Within HSE03, a (100)-oriented surface of ordered In₀.₈Al₀.₂P₀.₈As₀.₂ in #119 (slab thickness = 4.1 Å) is found to have an E_vac − E_CBM of 3.48 eV. An As-for-N substitution (As_{N}) (next to 3 In, 2 Sc and 1 Y) in ordered YSc₀.₅In₀.₅N₂ in #25 (1 out of 16) was studied in MS1 (remark: doubtful: it includes the strain energy of another functional's geometry), where its substitutional energy equals 2.35 eV. Within hybrid DFT (HSE06), Ga substituting for Ta (6-fold site) in TaN in P-62m (1 in 18) is found to have a substitutional energy of 4.59 eV. Within hybrid DFT (HSE06), ordered Cs₀.₅Rb₀.₅CdP in #164 is found to have an E_f of -0.39 eV/atom. Neutral antisite Ca on the La sublattice (Ca_{La}) in BaCa₂LaAg₄ in #166 (32-atom supercell, referenced to the pure elements) was studied in DFT (r2SCAN), where its defect formation energy equals 0.23 eV. A (100)-oriented surface of ZrMoSi in #62 (slab thickness = 10.4 Å) was studied in HISS, where its theoretical band gap equals 0.00 eV. Within hybrid DFT (HSE06), a Ta-for-Mg substitution (Ta_{Mg}) in pseudobrookite-type magnesium dititanate (1 out of 6) is found to have a theoretical maximum gap around the Fermi energy of 3.666 eV, a theoretical HOMO-LUMO gap of 0.100 eV and a largest local spin magnetic moment μ_spin of 0.673 μB. When undoped MgTi2O5 (Cmcm) is measured, the band gap is 3.6 eV (298 K). Within DFT (r2SCAN), a W-for-Nb substitution (W_{Nb}) (next to 2 Cu and 12 Nb) in Nb₃Cu₂ in #139 (1 out of 15) is found to have a substitutional energy of -0.08 eV. A Bi-for-Hf substitution (Bi_{Hf}) in ordered Hf₀.₅Ti₀.₅Te₂ in #10 (1 out of 4) was studied in rVV10, where its mean density of states in a window of roughly ±0.4 eV centred on EF equals 0.381 states/eV per atom. A Hg-for-Cd substitution (Hg_{Cd}) in Mg₂CdSe₂Te in #8 (1 out of 6) was studied in DFT (LDA) (remark: doubtful: it includes the strain energy of another functional's geometry), where its substitutional energy equals 0.58 eV. A (001)-oriented surface of tellurium in #221 (slab thickness = 9.5 Å) was studied in hybrid DFT (HSE06) (remark: doubtful: it includes the strain energy of another functional's geometry), where its surface energy γ equals 0.12 J/m^2. A 2D sheet of ordered VSnS₁.₅Se₂.₅ in #8 (number of layers: 1) was studied in rVV10, where its E_f equals -0.44 eV/atom. A (111)-oriented surface of Ca₈Rh in #225 (slab thickness = 19.1 Å) was studied in HISS (remark: doubtful), where its mean density of states in a window of roughly ±0.2 eV centred on EF equals 0.667 states/eV per atom. Within DFT-PBEsol, Hf6Ga2N in Fm-3m is found to have an atomic volume of 17.8 Å^3/atom. Ca₂Ag₅Zn₂ in #123 was studied in WC, where its mean density of states in a window of roughly ±0.4 eV centred on EF equals 0.382 states/eV per atom. A (11-20)-oriented surface of cadmium metastannate in #161 (slab thickness = 8.3 Å) was studied in DFT-PBEsol, where its ionization energy equals 6.57 eV.